DFT results

Calculations on MgSc$_{2}$ZrO$_{6}$ (space group Ibca, no. 73) with r2SCAN meta-GGA yield a compression modulus of 174 GPa.
Calculations on FeNb$_{5}$O$_{14}$ (space group C2/m, no. 12) with r2SCAN meta-GGA yield a mean atomic volume of 13.6 Å³ per atom.
With r²SCAN+U, we obtain for NaSr$_{5}$Ni$_{5}$O$_{15}$ (space group C2, no. 5) a compression modulus of 109 GPa.
Calculations on Ag$_{2}$TcBr$_{6}$ (space group P-31m, no. 162) with r2SCAN meta-GGA yield a mean atomic volume of 26.7 Å³ per atom.
Calculations on BaGe$_{2}$NbN$_{5}$ (space group P2$_{1}$/c, no. 14) with r²SCAN+rVV10 yield a ΔH$_{f}$ of -0.77 eV/atom.
With PBEsol+DMFT at 600 K with J = 0.65 eV and a fixed double counting, paramagnetic, we obtain for Fe$_{3}$CoAl$_{4}$ (space group P4/mmm, no. 123) (j: 0.65, double counting: fixed, bands: pbesol, kelvin: 600) a DMFT spectral gap in the paramagnetic state of 0.0 eV, a DMFT mass enhancement of 2.53, a Sommerfeld coefficient γ per formula unit from DMFT of 59.5 mJ/(mol K²), a largest long-lived local moment of the paramagnet along a single axis from dynamical mean-field theory of 1.05 μ_B and a highest DMFT-calculated instantaneous local moment along the quantization axis of 1.87 μ_B.
Calculations on Sc$_{7}$Si$_{3}$ (space group P312, no. 149) with r2SCAN meta-GGA yield a volumetric mass density of 3.17 g/cm³, a formation energy with respect to competing phases of 40 meV/atom, a cohesive energy (E$_{coh}$) of 4.83 eV/atom and a DOS at the Fermi level of 0.64 per eV per atom.
Calculations on Au$_{2}$O$_{3}$Se$_{3}$S (space group P-1, no. 2) with r²SCAN+rVV10 yield a volumetric mass density of 6.77 g/cm³, a formation energy with respect to competing phases of 110 meV/atom and a cohesive energy (E$_{coh}$) of 3.49 eV/atom.
With r2SCAN meta-GGA, we obtain for HfAgSn2 (space group Pmma) a volumetric mass density of 10.19 g/cm³, a formation energy with respect to competing phases of 44 meV/atom, a cohesive energy (E$_{coh}$) of 4.09 eV/atom and a DOS at the Fermi level of 0.30 per eV per atom.
Calculations on bismuth telluride (Bi$_{2}$Te$_{3}$) (space group R-3m, no. 166) with GGA-PBEsol yield a ΔH$_{f}$ of -0.22 eV/atom. Experimentally, it has a formation enthalpy of -18.75 kcal/mol (298 K, thermochemical measurement).
Calculations on Na2ZnSn (space group Cmcm) with r2SCAN meta-GGA yield a volumetric mass density of 3.62 g/cm³, a formation energy with respect to competing phases of 24 meV/atom, a cohesive energy (E$_{coh}$) of 1.93 eV/atom and a DOS at the Fermi level of 0.09 per eV per atom.
With r2SCAN meta-GGA, we obtain for Th3Mo2Os5 (space group R-3m) a ΔH$_{f}$ of -0.01 eV/atom.
With HSE06 hybrid DFT, we obtain for antimony phosphate (SbPO$_{4}$) (space group P4/nmm, no. 129) a theoretical minimum direct band gap of 5.28 eV.
With r2SCAN meta-GGA, we obtain for BaPdAs2 (space group Cmmm) a mean atomic volume of 24.7 Å³ per atom.
Calculations on Ca$_{2}$Ga(CN$_{2}$)$_{2}$N (space group Pm, no. 6) with r2SCAN meta-GGA yield a net magnetic moment μ of 0.00 μB/atom.
With r²SCAN+rVV10, we obtain for Mn$_{2}$PdBi$_{2}$ (space group P3m1, no. 156) a net magnetic moment μ of 1.65 μB/atom.